According to SOGGA, Pd2Co2Ni2SiGe2 in Pm, no. 6 has a magnetization M of 0.09 μB per atom.
According to DFT (PBEsol), the (11-20) surface of PtPdNi2 in R-3m (5.3 Å film) has a magnetization M of 0.58 μB per atom.
At the DFT-LDA level, the (10-11) surface plane of MnPt2Sn4 in R-3m, no. 166 (t_film = 11.1 Å) shows a magnetization M of 0.55 μB per atom.
At the r2SCAN+D3(BJ) level, Mg2VI6 in C2/m shows a magnetization M of 0.33 μB per atom.
At the r2SCAN meta-GGA level, Cr3CAs in Cmcm, no. 63 (remark: not the ground state) shows a magnetization M of 1.09 μB per atom.
At the vdW-DF-cx level, a (001) surface slab of Rh2Ni3 (thickness ≈ 13 Å, indexed as {110} in the underlying cubic cell, Co substituted for the outermost Ni) shows a magnetization M of 0.78 μB per atom.
At the HSE06 hybrid DFT level, Eu2PBr in R-3m, no. 166 shows a magnetization M of 3.50 μB per atom.
According to optPBE-vdW, the (101) surface plane of MoFe4 in I4/m, no. 87 (t_film = 7.9 Å) (remark: doubtful) has a magnetization M of 1.76 μB per atom.
At the DFT (PBEsol) level, Mn2TiSe4 in Cm shows a magnetization M of 0.87 μB per atom.
According to HSE06 hybrid DFT, a (11-20) film of NiF3 (about 10 Å thick, with Br for the outermost F) has a magnetization M of 0.38 μB per atom.
At the HSE12s level, the (010) surface plane of Ca2CrSbO6 in P21/c, no. 14 (t_film = 11.0 Å) shows a magnetization M of 0.20 μB per atom.
At the rVV10 level, VSnSe4 in P-1 shows a magnetization M of 0.13 μB per atom.